* (111) twin boundary of MnP-structure NiSi doped with H on an interstitial site, solute concentration at the boundary of 1 atom/1.14 nm²: DFT (r2SCAN) (remark: not checked against measurements) segregation energy from an interstitial site in bulk NiSi (negative if bound) (most stable site) -0.81 eV
* interstitial N at the coincidence interface of Pnma NiSi(010) with Ta-terminated WC-type TaN(0001), A = 1.42 nm² per solute, coincidence lattice of 5:19 surface meshes, azimuthal rotation 7.4°, TaN strained by 3.5% and -3%: DFT (r2SCAN) (remark: not checked against measurements; an idealized interface, with no sites tried inside the TaN) segregation energy from an interstitial site in bulk NiSi (negative if bound) (most stable site) -2.75 eV